Mg2Sc2Co (I4/mmm), (001) surface, 10.0 Å film
functional: DFT-r2SCAN
density of states within about 0.2 eV of the Fermi level: 0.445 states/eV per atom
spin polarisation near the Fermi level: 64.32 %
largest spin moment on one atom: 1.468 μB